amorphous oxide with a metal composition of In:Ga:Zn = 2:1:3, Zn atom (bonded to 4 O; 3.26 Å from the defect) at an O vacancy (charge 0; the missing O was bonded to 1 In, 1 Ga and 1 Zn; nearest metals Ga at 1.7 Å, Zn at 1.7 Å, In at 2.2 Å, In at 3.0 Å and Zn at 3.3 Å) / r²SCAN (remark: not checked against measurements; a learned potential made the glass; with the core hole its sign may differ) / initial-state Zn 1s core-level binding energy shift relative to the Zn average in the defect-free film 0.00 eV / initial-state contribution to the Zn 1s binding energy shift, referenced to the same atom with no defect present 0.01 eV